The $\mathrm{Ag_{C}}$ defect in NbC (Fm$\bar{3}$m, no. 225) was studied in r²SCAN, where its net Bader charge of silver equals -0.71 e, its Ag magnetic moment equals 0 μB, its relaxation volume ΔV$_{rel}$ equals 14.1 Å³, its minimum Ag-Nb distance equals 2.51 Å and its minimum Ag-C distance equals 3.18 Å.
interstitially incorporated Ag in amorphous Ta$_{2}$O$_{5}$ (net charge +1, mean of the cells) was studied in r²SCAN (remark: a learned potential made the glass), where its Bader charge of Ag at the start of migration equals 0.74 e, its M$_{tot}$ at the migration IS equals 0.0 μB, its distance between Ag and the closest neighboring atom in the initial configuration for migration equals 2.33 Å and its E$_{strain}$ of the glass (initial state of migration) equals 0.25 eV.